DFT results

- AgRh2Y3 (space group P4/mmm, no. 123), +1.5% biaxial strain in the (001) plane: SOGGA (remark: doubtful) electronic density of states near the Fermi level (within about 0.2 eV) 0.720 states/eV per atom, strain energy 3.054 meV/atom
- In3Na3SeS5 (space group P31m, no. 157), at 1.5 GPa: evGW0@r2SCAN calculated lowest direct band-gap energy E_dir 3.396 eV
- Sc4O2SbTe (space group P-6m2, no. 187): SevenNet-0 (machine-learned potential) (remark: without LO-TO splitting) highest Γ-point phonon frequency 334 1/cm
- WYO4 (space group Cmmm, no. 65), -3% biaxial strain in the (001) plane, other dimensions held: DFT-r2SCAN electronic density of states near the Fermi level (within about 0.2 eV) 0.383 states/eV per atom, strain energy 31.16 meV/atom, average in-plane stress (σxx + σyy)/2 (tensile > 0) -13.74 GPa